amorphous Ga-Zn oxide (Ga:Zn = 1:1), O atom (bonded to 3 Ga; 3.90 Å from the defect) at interstitial H (charge +1; as a hydroxyl; nearest metals Ga at 2.4 Å, Zn at 2.4 Å, Ga at 2.7 Å, Ga at 2.7 Å and Zn at 2.9 Å) by r²SCAN (remark: such values missed their lab check; a learned potential made the glass; includes a lasting rearrangement of the glass) => quadrupole coupling C_Q of ¹⁷O 5.52 MHz, field-gradient asymmetry η 0.47
Ag (space group Fm-3m), free-standing 0.71 nm thick (111) film, 3 atomic layers, with 6.9 O atoms/nm² adsorbed in an ordered layer on the top face, 300 K, current along [10-1] by RPBE on rescaled r2SCAN geometries (remark: not checked against measurements) => ballistic conductance per width 4.58 G₀/nm, ballistic conductance per cross-sectional area 0.487 ×10¹⁵ S/m², ratio to the bulk's ballistic conductance per area 0.562, ratio to the bulk's conductivity (at the same constant relaxation time) 0.300, share of the ballistic conductance in the majority spin channel 54 %, ratio to the clean film's ballistic conductance (along the same crystal direction) 0.537
m-zirconium oxide, magnesium–hydrogen complex (Mg_Zr–H_i), charge 0, spin 1/2, about C1 symmetry, nucleus: Zr with 7 O at 2.08 to 2.19 Å, 2.08 Å from the atom with the most spin by r2SCAN on HSE06 geometries (remark: this charge is never the stable one; the isotropic part lacks core polarization; in a test radical the isotropic part was over 25% off the all-electron value) => axial ⁹¹Zr hyperfine coupling b (A∥ = a + 2b) -0.59 MHz
CuAl2 (space group I4/mcm), cleavage on the (100) plane, C16 structure, a cut that shares one atomic plane's atoms between the two sides, with Al outermost on both sides by PBEsol on rescaled r2SCAN geometries (remark: not checked against measurements) => relaxed work of separation (both faces together, in the 1×1 cell) 3.11 J/m²
amorphous indium zinc oxide with an atomic In:Zn ratio of 2:1, 11 O atoms (those within 4 Å of the defect) at an O vacancy (charge 0; the missing O was bonded to 1 In and 3 Zn; nearest metals Zn at 1.9 Å, In at 2.2 Å, Zn at 2.3 Å, Zn at 2.3 Å and In at 3.3 Å) by r²SCAN (remark: not checked against measurements; a learned potential made the glass; includes a lasting rearrangement of the glass) => mean initial-state O 1s binding-energy shift (relative to the same atoms without the defect) -0.02 eV
acetic acid adsorbed on GaN(0001), with three Cl for every four top Ga atoms, not dissociated, surface concentration 0.95E14 cm-2 by r2SCAN+rVV10 (remark: the slab has an unscreened polarization field; a bond of the surface opens) => net Bader charge on the adsorbate 0.03 e, vacuum level shift on adsorption -0.23 eV
tantalum heminitride (space group No. 162), dissolved Ge, chemical potentials bounded by the elemental phases or spontaneous vacancy formation, competing compounds not considered by RPBE on r2SCAN geometries (remark: the same calculation in r2SCAN missed its lab check) => equilibrium activation energy of diffusion by Ta vacancies, from its most stable site (Ta-rich) 4.85 eV, equilibrium activation energy of diffusion by Ta vacancies, from its most stable site (N-rich) 3.68 eV
O vacancy decorated with SH near the interface of amorphous Al2O3 on amorphous InGaZnO4, a-InGaZnO4 side of interface 1, d = 0.2 Å by TASK (remark: one site in one model; the glass itself may hold the carrier; the passivant doesn't stay bonded at the defect; an unsure charge correction; the same calculation in HSE06 missed its lab check) => transition level above valence band of amorphous InGaZnO4 (+5/+3) 0.62 eV
Ba:Hf0.75Zr0.25O2 in the antipolar Pbca phase, 3.12 cation% Ba, with compensating V_O on 1.56% of O sites, fully relaxed, single Hf23Zr8BaO63 SQS by r2SCAN+rVV10 => effective coordination number of Ba 7.2, mean bond length of Ba 2.614 Å, effective coordination number of Hf 6.7, mean bond length of Hf 2.131 Å, effective coordination number of Zr 6.6, mean bond length of Zr 2.143 Å
amorphous phase of In-Ga-Zn-O with 5:1:3 cation stoichiometry, Zn atom (bonded to 4 O; 3.17 Å from the defect) at interstitial H (charge -1; as a hydroxyl; nearest metals Zn at 2.3 Å, In at 2.6 Å, Ga at 2.8 Å, In at 2.9 Å and Zn at 3.0 Å) by r²SCAN (remark: not checked against measurements; a learned potential made the glass; it may ionize in a larger cell; metals trap two of the electrons, and in HSE06 such forms are almost never as stable as charge +1; without the cell's charged background, about 0.2 eV higher per unit of positive charge; with the core hole its sign may differ) => initial-state Zn 1s binding-energy shift (relative to its element's mean in the defect-free film) -0.45 eV, initial-state Zn 1s binding-energy shift (relative to the same atom without the defect) -0.19 eV
amorphous indium zinc oxide with an atomic In:Zn ratio of 1:5, In atom (bonded to 6 O at 2.11 to 2.31 Å), undefected host, quenched structure no. 6 by r²SCAN (remark: such values missed their lab check, which had only other elements; a learned potential made the glass) => quadrupole coupling C_Q of ¹¹⁵In 188 MHz, field-gradient asymmetry η 0.53
a-InGaZnO4, In atom (with a share of the trapped electrons; neighbours O at 2.09, 2.15, 2.19 and 2.45 Å; nearest metal Zn at 2.65 Å; 1.82 Å from the defect) at an O vacancy holding one H (charge -1; as H on metal; the missing O was bonded to 2 In, 1 Ga and 1 Zn; nearest metals In at 1.8 Å, Zn at 1.9 Å, Ga at 2.3 Å, In at 2.6 Å and Zn at 3.0 Å) by HSE06 ΔSCF on r2SCAN geometries (remark: not checked against measurements; a learned potential made the glass; it may ionize in a larger cell; metals trap two of the electrons, and in HSE06 such forms are almost never as stable as charge +1; without the cell's charged background, about 0.2 eV higher per unit of positive charge) => core-level In 3d binding-energy shift (relative to its element's mean in the defect-free film) -1.30 eV
one substitutional hafnium atom on the molybdenum sublattice 0.1 Å beneath the Mo/Si-terminated (110) facet of tetragonal-phase MoSi2 by RPBE on rescaled rev-vdW-DF2 geometries (remark: the same calculation in rev-vdW-DF2 missed its lab check on pure metals) => substitution energy (Hf taken from solid Hf, Mo returned to solid Mo) -0.15 eV, segregation energy (from the like site 4.6 Å deep, negative if this site is favored) -1.21 eV
pristine Si(100) in the p(2×2) buckled-dimer reconstruction after an uptake of 10.2 Cl atoms nm⁻², recoil ejection of Cl from the surface, 3.683 eV Cl recoil perpendicular to and away from the surface, outermost site, 1 Cl–Si surface bond, cell area 1.18 nm², 0 K, one run by r2SCAN molecular dynamics => gain in potential energy (at 13.4 fs) 0.58 eV, gain in potential energy (at 25.2 fs) 1.16 eV, gain in potential energy (at 46.36 fs) 1.66 eV, gain in potential energy (at 81.38 fs) 2.46 eV, gain in potential energy (at 152.93 fs) 2.83 eV, gain in potential energy (at 220.49 fs) 2.66 eV
amorphous indium gallium oxide with an atomic In:Ga ratio of 1:5, O atom (bonded to 3 Ga; 2.89 Å from the defect) at an O vacancy (charge 0; the missing O was bonded to 1 In and 2 Ga; nearest metals Ga at 1.3 Å, Ga at 1.8 Å, In at 2.4 Å, Ga at 3.3 Å and Ga at 3.6 Å) by LAK on r2SCAN geometries (remark: such values missed their lab check; a learned potential made the glass) => quadrupole coupling C_Q of ¹⁷O 4.24 MHz
gaseous Cu(MeCp), name: (methylcyclopentadienyl)copper by ωB97M-V//ωB97X-D3(BJ) (remark: not checked against measurements) => adiabatic electron affinity 0.71 eV
alpha-arsenic(III) selenide, palladium atom occupying an arsenic lattice site, occupying 4e with 3 Se neighbours at an average 2.42 Å by HSE06 (remark: less sure for a partly filled d or f shell; a charge may not be stable) => transition level above valence band (-1/-3) 1.79 eV, transition level below conduction band (-1/-3) 0.25 eV
GeS2 (amorphous), reaction S-S + HCl → S-Cl + H-S of one molecule with one S-S bond, at one 2.05 Å bond picked for a low transition state, with the attacked S bonded to 1 S and 1 Ge, and the leaving S to 1 S and 1 Ge at an angle of 100° to the bond, before the molecule comes by r2SCAN+rVV10 (remark: a learned potential made the glass) => Bader charge of the attacked S -0.32 e, Bader charge of the leaving S -0.31 e
V_O–H complex near the a-ZrO2/a-Al2O3 interface, a-Al2O3 side of interface 1, d = 5.2 Å by r²SCAN (remark: one site in one model; not checked against measurements) => binding energy (positive if bound) relative to a free H atom (charge 0 before and after) 2.14 eV
boron nitride (space group No. 216), carbon–magnesium complex (C_B–Mg_B), charge -2, atom: C with 3 N at 1.41 to 1.53 Å and 1 B at 1.59 Å, part of the defect by PBEsol ΔSCF on r2SCAN geometries (remark: such values missed their lab check) => core-level C 1s binding-energy shift (relative to C on N's site at charge -1) 4.39 eV
BPSG dielectric containing three boron and two phosphorus atoms per 14 silicon atoms (represented by Si28B6P4O75), reaction P=O + HCl → P(Cl)-OH of one molecule with one P=O bond, site picked for a low transition state and a low product: 1.45 Å double bond, attacked P coordinated by 4 O, double-bond O coordinated by 1 P by r2SCAN+rVV10 (remark: barely checked against measurements; the glass is a bond-switching model; probably about 0.2 eV too low, to judge by coupled cluster on molecules) => transition-state energy (relative to the free gas and the empty glass) 0.56 eV, activation barrier (from the molecule's lowest state beside the bond) 1.16 eV
pristine Mo(110), band of the antisymmetric C-H stretch of CH3 bonded to C (the 3rd highest in wavenumber of 3 such; one mode per cell) at the reacting site after the step ZnEt2 → ZnEt* + Et*, simulation cell of 1.1 nm² by PBEsol (remark: not checked against measurements; the product may have lower forms) => infrared intensity (per cell, field normal to the surface) 8.5 km/mol
gaseous MgCp(CF3), name: (cyclopentadienyl)(trifluoromethyl)magnesium by ωB97M-V//ωB97X-D3(BJ) => C 2p share of the orbital emptied by vertical ionization 98 %, root-mean-square radius of the orbital emptied by vertical ionization 1.7 Å
Si substituting for Hf at the (100) twin boundary in monoclinic HfO2, charge 0, one solute atom per 1.10 nm² by HSE06 (remark: not checked against measurements) => Rice-Wang change in the work of separation per solute atom (negative if embrittling) (solute at its most stable site on either fracture surface) -1.49 eV
amorphous In-Zn oxide (In:Zn = 1:2), O atom (bonded to 1 In and 3 Zn; 3.40 Å from the defect) at interstitial H (charge +1; as a hydroxyl; nearest metals Zn at 2.4 Å, Zn at 2.4 Å, Zn at 2.5 Å, Zn at 2.6 Å and In at 2.8 Å) by r²SCAN (remark: not checked against measurements; a learned potential made the glass; without the cell's charged background, about 0.2 eV higher per unit of positive charge; with the core hole its sign may differ) => initial-state O 1s binding-energy shift (relative to its element's mean in the defect-free film) 0.48 eV, initial-state O 1s binding-energy shift (relative to the same atom without the defect) 0.27 eV
overlayer of NH3 on Al-terminated NiAl(100), A = 1.0 nm² by rev-vdW-DF2 => work function (7.0 per nm²) 2.35 eV, mean Bader charge per adsorbate (7.0 per nm²) -0.27 e, work function (8.0 per nm²) 2.27 eV, mean Bader charge per adsorbate (8.0 per nm²) -0.30 e
4H-carborundum, phosphorus–scandium complex (P_C–Sc_Si), 4H polytype, charge +1, spin 1/2, on the quasi-cubic site of C and the quasi-cubic site of Si, about Cs symmetry, nucleus: Si with 4 C at 1.87 to 1.89 Å, 4.48 Å from the atom with the most spin, mean of 2 alike by HSE06 => net spin on the atom (in its Voronoi cell) 0.011 electrons, net s spin on the atom (in its PAW sphere) 0.001 electrons, net p spin on the atom (in its PAW sphere) 0.006 electrons, net d spin on the atom (in its PAW sphere) 0.002 electrons
gaseous [InCl3]2, name: indium trichloride dimer by G0W0@ωB97X-D3(BJ)//ωB97X-D3(BJ) (remark: not checked against measurements) => binding energy of occupied level 8 (counted from the highest, with levels of like energy grouped) 16.2 eV, binding energy of occupied level 9 (counted from the highest, with levels of like energy grouped) 24.6 eV, binding energy of occupied level 10 (counted from the highest, with levels of like energy grouped) 24.6 eV, binding energy of occupied level 11 (counted from the highest, with levels of like energy grouped) 25.3 eV, binding energy of occupied level 12 (counted from the highest, with levels of like energy grouped) 26.5 eV, binding energy of occupied level 13 (counted from the highest, with levels of like energy grouped) 26.6 eV
atomic N on Cp-precovered Rh(111) (1.9 Cp/nm²), A = 1.57 nm² by rev-vdW-DF2 => net Bader charge on the adsorbate -0.71 e, work function change on adsorption 0.03 eV, highest harmonic wavenumber of the adsorbate 522 cm-1
the reaction (CH3)2NNH2* → CH3N(CH2)NH2* + H* on Ir(111) precovered with 7.8 Cl per nm², 1.03 nm² cell by RPBE//rev-vdW-DF2 (remark: the search may have missed a lower arrangement of the layer; the reactant is unbound in this method, so this means little) => activation barrier from the adsorbed reactant 0.94 eV
diffusion of the pair of substitutional Nb and a vacancy on Al sites along the Σ5 (310)[001] symmetric tilt grain boundary in L12 Al3Sc by PBEsol (remark: not checked against measurements) => segregation energy from the same defect in bulk Al3Sc (negative if bound) -2.47 eV
amorphous gallium zinc oxide with an atomic Ga:Zn ratio of 5:1, Ga atom (bonded to 5 O at 1.88 to 2.06 Å), undefected host, quenched structure no. 3 by r²SCAN (remark: such values missed their lab check; a learned potential made the glass) => quadrupole coupling C_Q of ⁷¹Ga 20.4 MHz, field-gradient asymmetry η 0.23